Calculated properties

formula; case; method; remark; result
N2O on PF3-precovered Mo(110) (3.6 PF3/nm²); periodic surface cell of 1.12 square nanometres; optB88-vdW//rev-vdW-DF2; "the same calculation in rev-vdW-DF2 missed its lab check on clean surfaces; an adsorbed state may be short-lived; only a state on top of the layer, and a chemisorbed one may have been missed; it may split as it lands"; energy of adsorption (negative = exothermic) -0.19 eV
a-Ta3N5; one H2 molecule, at one cell's bottleneck, in a ring of 4 Ta and 4 N atoms, centred 1.9 Å from the nearest atom of the undisturbed glass, closest contact H to N 1.90 Å; r²SCAN on r²SCAN+rVV10 geometries; "not checked against measurements; a learned potential made the glass; bonds of the glass change; for the intact gas, which may also react with the glass"; "energy barrier for permeation from the gas phase to the highest saddle point on the most favourable path through the glass 1.64 eV; migration energy E_m (deepest site to the peak of the lowest-barrier path across the glass) 1.63 eV"
hydroxylated m-HfO2(-111) surface (OH coverage: 2.3 nm⁻² terminal, 2.3 nm⁻² bridging); "band of the antisymmetric Hf-O stretch of O bonded to three Hf and Mo (mixed with the Hf-O stretch of OH bonded to two Hf; the higher in wavenumber of 2 such; one mode per cell) at the reacting site after the step O-H* + MoF6 → O-MoF5* + HF, slab model with a cell area of 1.3 nm²"; rev-vdW-DF2; "not checked against measurements; other bonds also changed, which the equation doesn't show; the product may have lower forms; less sure, as it couples to atoms that were held"; infrared band strength per cell for out-of-plane polarisation 8.0 km/mol
atomic I adsorbed on Rh(111) precovered with 7.0 Cl per nm²; 1.01 nm² cell; optB88-vdW//rev-vdW-DF2; the same calculation in rev-vdW-DF2 missed its lab check on clean surfaces; "energy of adsorption (negative = exothermic) -2.17 eV; ΔΔE_ads vs. clean surface (positive = weaker binding) 1.14 eV"
H_i defect in amorphous In-Ga-Zn oxide, cation ratio In:Ga:Zn = 10:1:1; model 2 (177 atoms/cell); r²SCAN + transition-state theory; "a learned potential made the glass; the activation energy is too high, to judge by measurements"; "defect diffusivity at 100 °C in charge state +1, as log10(D in cm²/s) -18.2; defect diffusivity at 200 °C in charge state +1, as log10(D in cm²/s) -14.7; defect diffusivity at 300 °C in charge state +1, as log10(D in cm²/s) -12.4; defect diffusivity at 400 °C in charge state +1, as log10(D in cm²/s) -10.8"
aluminum nitride; vacancy–zirconium defect pair (VAl–ZrAl), charge +1, spin 3/2, about Cs symmetry, nucleus: Al with 4 N at 1.87 to 1.88 Å, 1.88 Å from the atom with the most spin, mean of 2 alike; DFT-HSE06; "the ground state is unsure; the isotropic part lacks core polarization"; "smallest-magnitude principal value of the ²⁷Al hyperfine tensor -8.99 MHz; intermediate-magnitude principal value of the ²⁷Al hyperfine tensor -9.98 MHz; largest-magnitude principal value of the ²⁷Al hyperfine tensor -10.2 MHz"
hydroxylated α-cristobalite SiO2(101) (single silanols, 4.9 OH/nm²); band of the O-H stretch of weakly hydrogen-bonded OH bonded to Si (2 modes per cell) at the reacting site before the step Zn-O-H* + HfCl4 → Zn-O-HfCl3* + HCl (earlier: ZnMe2 binds at O-H and loses Me as CH4, then H2O replaces the grafted group's Me with OH, releasing CH4), slab model with a cell area of 1.6 nm²; DFT-PBEsol; such values missed their lab check in r2SCAN+rVV10; intensity-weighted harmonic frequency ΣI_iω_i/ΣI_i 3474 cm⁻¹
gaseous ZnMe(hfac); name: (hexafluoroacetylacetonato)(methyl)zinc; binary-encounter-Bethe (BEB) theory on G0W0 levels//ωB97X-D3(BJ); not checked against measurements; "total electron-impact ionization cross section at 12 eV 0.368 Å²; total electron-impact ionization cross section at 15 eV 1.39 Å²; total electron-impact ionization cross section at 20 eV 4.70 Å²; total electron-impact ionization cross section at 30 eV 11.6 Å²; total electron-impact ionization cross section at 50 eV 19.1 Å²; total electron-impact ionization cross section at 70 eV 22.1 Å²"